Simulation summary

- NiCp(NO) adsorbed on Al/Ni-terminated NiAl(110) precovered with 4.3 C2H5 per nm², 0.94 nm² cell: rev-vdW-DF2 (remark: the layer rearranges into a higher form than its reference, and a lower one may exist) shortest Ni_ads–Ni_surf distance 2.45 Å, nearest-neighbour Ni_ads–Al_surf distance 2.53 Å, nearest-neighbour N_ads–Ni_surf distance 1.88 Å, nearest-neighbour N_ads–Al_surf distance 1.91 Å, nearest-neighbour O_ads–Al_surf distance 1.84 Å, longest Ni–C bond in the adsorbed species 2.21 Å